harmonic transition-state theory on rev-vdW-DF2 run on detachment of acac from SiH in SiHOC(CH3)(CHC(CH3)(O))* on Mo(111), with both fragments remaining adsorbed, acac: acetylacetonate (remark: this method missed its lab check on barriers; the barrier may be far too high, as the path may not begin at the reactant's lowest pose; no saddle, as the path falls straight to the products) finished: log10 of the forward rate constant in s⁻¹ (200 °C) = 9.1, log10 of the forward rate constant in s⁻¹ (300 °C) = 9.8, log10 of the forward rate constant in s⁻¹ (400 °C) = 10.3, log10 of the backward rate constant in s⁻¹ (300 °C, per site at unit coverages) = 4.4
harmonic transition-state theory on RPBE//rev-vdW-DF2 run on surface reaction CH3CO_ads → CH3_ads + CO_ads over Rh(111) finished: log10 of the forward rate constant in s⁻¹ (200 °C) = 0.0, log10 of the forward rate constant in s⁻¹ (300 °C) = 2.2, log10 of the forward rate constant in s⁻¹ (400 °C) = 3.8, log10 of the backward rate constant in s⁻¹ (300 °C, per site at unit coverages) = -1.0
harmonic transition-state theory on RPBE//rev-vdW-DF2 run on CH3N* → CH2N* + H* on Ru(10-15) finished: log10 of the forward rate constant in s⁻¹ (200 °C) = 6.0, log10 of the forward rate constant in s⁻¹ (300 °C) = 7.2, log10 of the forward rate constant in s⁻¹ (400 °C) = 8.0, log10 of the backward rate constant in s⁻¹ (300 °C, per site at unit coverages) = 7.2